First-principles data

Formula  System  Theory  Remark  Infrared intensity (per cell, field normal to the surface) [km/mol]
α-cristobalite SiO2(101) with a single-silanol density of 4.9 nm⁻²  band of the symmetric Si-C stretch of CH3 bonded to Si (mixed with the symmetric Si-O stretch of O bonded to two Si; one mode per cell) at the reacting site before the step O-SiMe3* + SiH2Cl2 → O-SiH2Cl* + SiMe3Cl (earlier: SiMe3(NMe2) binds at O-H and loses NMe2 as HNMe2), computational cell 1.6 nm² in area  r2SCAN+rVV10  not checked against measurements; less sure, as it couples to atoms that were held  6.4
bare (-111) surface of monoclinic HfO2  band of the symmetric Hf-O stretch of O bonded to two Hf (one mode per cell) at the reacting site after the step HfCl3* → HfCl2* + Cl* (earlier: HfCl4 dissociates at its bond to Cl), computational cell 1.3 nm² in area  rev-vdW-DF2  not checked against measurements; the product may have lower forms  13